Computed values

Task: estimate the r2SCAN meta-GGA result for CdSnSSe (space group P-6m2) (remark: without LO-TO splitting).
Answer: highest Γ-point phonon frequency 229 cm⁻¹

Q: What does DFT (PBEsol) give for Mg3Sc (space group P63/mmc)?
A: The room-temperature resistivity is 23 micro-ohm cm.